r²SCAN+rVV10 run on Mo(110)-(2×1) with 0.5 ML of O in threefold hollow sites, surface Mo atom (bonded to O and 10 Mo, and to Mo of the adsorbate; 1.0 Å below the adsorbate-free surface's top heavy atom; one of 2 alike) beside reacted Mo(C6H6)2 (split into C6H6Mo (on Mo and O) and C6H6 (with no bond to the surface)), 0.89 nm⁻² coverage (remark: other products may be lower) finished: bond distance R(Mo–O) = 2.05 Å, length of the shortest molybdenum–molybdenum bond = 2.61 Å, longest Mo–Mo bond = 3.30 Å, bond length from surface Mo to adsorbate Mo = 2.98 Å